Simulation summary

ordered Hf₀.₆Ti₀.₄Se₂, point defect In_Hf (site 2 of 2) in a sheet, 1 out of 6; DFT (PBEsol); work function 5.60 eV
V4MoMn5 in P4/mmm, (110) surface, 8.1 Å film; r2SCAN+rVV10; work function 4.87 eV
Ca₂MgPt₂, (100)-oriented film, t ≈ 9 Å, outermost Ca atoms replaced with Ba; MGGAC; work function 2.38 eV
(101̄0) Ba₂Pt₃Zn₆ surface in P6̄2m, hexagonal, 13.5 Å thick; DFT (PBEsol); work function 2.97 eV